DFT results

When GaAlO3 in Cm (+0.75% biaxial strain in the (100) plane) is calculated with PBEsol, the hole mass (harmonic mean over directions) is 3.382 m_e, the energy relative to the unstrained cell is 0.847 meV/atom and the mean in-plane stress, positive in tension is 1.984 GPa.
We ran PBEsol on hexagonal lithium calcium phosphide (LiCaP) in P-62m, No. 189 (+2% biaxial strain parallel to (0001)) and found that its hole mass (harmonic mean over directions) is 0.315 m_e, its energy relative to the unstrained cell is 4.595 meV/atom and its mean in-plane stress, positive in tension is 2.030 GPa.